rev-vdW-DF2 run on PtSSe over ZrS2 (Se, Pt and S planes from the bottom up) under AbC AcB-to-AbC BaC sliding, sites lettered from the bottom, anions in capitals, strained to a common lattice (remark: not checked against measurements) finished: lattice constant = 3.643 Å, change in the electrostatic potential step (top vacuum minus bottom vacuum) = -121.9 mV, out-of-plane 2D switchable polarisation (magnitude of ΔPz/2) = 0.540 pC/m
LDA run on a 6-layer stack of WSe2 in AbA BcB CaC AbA BcB AbA stacking, sites lettered from the bottom, anions in capitals (remark: not checked against measurements) finished: in-plane lattice constant held at the single-layer value = 3.252 Å, electrostatic potential of the top vacuum region relative to the bottom one = -196.7 mV, out-of-plane dipole moment per unit area P_2D (positive upward) = -1.742 pC/m
LDA run on bilayer of HfSSe (S-Hf-Se from the bottom) on GaSe sliding from AbbA BaC to AbbA CbA stacking, sites lettered from the bottom, anions in capitals, strained to a common lattice (remark: not checked against measurements) finished: lattice constant = 3.663 Å, change in the electrostatic potential step (top vacuum minus bottom vacuum) = 26.0 mV, out-of-plane 2D switchable polarisation (magnitude of ΔPz/2) = 0.115 pC/m, interlayer sliding barrier from the AbbA CbA stacking = 23.23 meV per unit cell, sliding barrier per area (out of AbbA CbA stacking) = 1.999 meV/Å², barrier to interlayer sliding from the AbbA BaC stacking order = 5.79 meV per unit cell
LDA run on a CuInP2S6-type monolayer of CuLaP2S6, relaxed from a polar start, dipole pointing down (remark: not checked against measurements; another form is lower than the polar one) finished: lattice constant = 6.154 Å, thickness between the outermost atomic planes = 3.31 Å, out-of-plane dipole moment per unit area P_2D (positive upward) = -1.86 pC/m, electrostatic potential offset of the upper vacuum from the lower vacuum = -0.210 V
LDA run on untwisted (0°) bilayer GaS under in-plane interlayer translation from AbbA BccB to AbbA CaaC, under a vertical pressure of 4 GPa, sites lettered from the bottom, anions in capitals (remark: not checked against measurements) finished: in-plane lattice constant held at the single-layer value = 3.532 Å, change in the electrostatic potential step (top vacuum minus bottom vacuum) = 99.7 mV, out-of-plane 2D switchable polarisation (magnitude of ΔPz/2) = 0.442 pC/m, energy barrier for interlayer sliding = 45.78 meV per unit cell, sliding barrier per area ΔE/A = 4.237 meV/Å², interlayer shear strength = 1042 MPa
PBEsol run on a CuInP2S6-type monolayer of CuBiP2S6, relaxed from a polar start, dipole pointing up (remark: not checked against measurements) finished: lattice constant = 6.203 Å, thickness between the outermost atomic planes = 3.43 Å, out-of-plane dipole moment per unit area P_2D (positive upward) = 2.42 pC/m, electrostatic potential offset of the upper vacuum from the lower vacuum = 0.273 V
rev-vdW-DF2 run on HfSe2-supported SnSSe layer (Se-Sn-S bottom to top) under the AbC AbC → AbC BcA sliding transition, sites lettered from the bottom, anions in capitals, strained to a common lattice (remark: not checked against measurements) finished: lattice constant = 3.746 Å, change in the electrostatic potential step (top vacuum minus bottom vacuum) = -66.2 mV, out-of-plane 2D switchable polarisation (magnitude of ΔPz/2) = 0.293 pC/m
LDA run on bilayer of WSiGeN4 (N-Ge-N-W-N-Si-N from the bottom) on MoSi2N4 sliding from AbBcBbA BaAcAaB to AbBcBbA CbBaBbC stacking, sites lettered from the bottom, anions in capitals, strained to a common lattice (remark: not checked against measurements) finished: lattice constant = 2.905 Å, change in the electrostatic potential step (top vacuum minus bottom vacuum) = -100.5 mV, out-of-plane 2D switchable polarisation (magnitude of ΔPz/2) = 0.445 pC/m, sliding barrier (out of AbBcBbA BaAcAaB stacking) = 39.31 meV per unit cell, sliding barrier per area (out of AbBcBbA BaAcAaB stacking) = 5.379 meV/Å², sliding barrier (out of AbBcBbA CbBaBbC stacking) = 0.34 meV per unit cell
LDA run on a parallel bilayer of CdCl2 on GaSe sliding from AbbA BcA to AbbA CaB stacking, sites lettered from the bottom, anions in capitals, strained to a common lattice (remark: not checked against measurements) finished: lattice constant = 3.719 Å, change in the electrostatic potential step (top vacuum minus bottom vacuum) = 9.5 mV, out-of-plane 2D switchable polarisation (magnitude of ΔPz/2) = 0.042 pC/m, barrier to interlayer sliding from the AbbA CaB stacking order = 12.52 meV per unit cell, sliding barrier per area (out of AbbA CaB stacking) = 1.045 meV/Å², energy barrier for interlayer sliding away from AbbA BcA stacking = 11.89 meV per unit cell
LDA run on bilayer of GaSe-type GaInS2 (S-In-Ga-S from the bottom) on GaSe sliding from AbbA BaaB to AbbA CbbC stacking, sites lettered from the bottom, anions in capitals, strained to a common lattice (remark: not checked against measurements) finished: lattice constant = 3.684 Å, change in the electrostatic potential step (top vacuum minus bottom vacuum) = 8.0 mV, out-of-plane 2D switchable polarisation (magnitude of ΔPz/2) = 0.035 pC/m, sliding barrier out of AbbA BaaB stacking = 15.56 meV per unit cell, sliding barrier per area (out of AbbA BaaB stacking) = 1.324 meV/Å², ΔE_slide from AbbA CbbC stacking = 12.51 meV per unit cell
LDA run on parallel bilayer of GaSe-type AlSe on HfSe2 sliding from AbC AbbA to AbC BccB stacking, sites lettered from the bottom, anions in capitals, strained to a common lattice (remark: not checked against measurements) finished: lattice constant = 3.685 Å, change in the electrostatic potential step (top vacuum minus bottom vacuum) = -98.0 mV, out-of-plane 2D switchable polarisation (magnitude of ΔPz/2) = 0.434 pC/m, energy barrier to sliding out of AbC AbbA stacking = 26.01 meV per unit cell, area-normalised sliding barrier out of AbC AbbA stacking = 2.211 meV/Å², sliding barrier out of AbC BccB stacking = 5.06 meV per unit cell
rev-vdW-DF2 run on SnS2-supported HfSSe layer (Se-Hf-S bottom to top) under the AbC AbC → AbC BcA sliding transition, sites lettered from the bottom, anions in capitals, strained to a common lattice (remark: not checked against measurements) finished: lattice constant = 3.675 Å, change in the electrostatic potential step (top vacuum minus bottom vacuum) = 33.4 mV, out-of-plane 2D switchable polarisation (magnitude of ΔPz/2) = 0.148 pC/m